Simulation summary

[GGA-PBEsol] Co3NSe (No. 227): formation energy = -0.14 eV/atom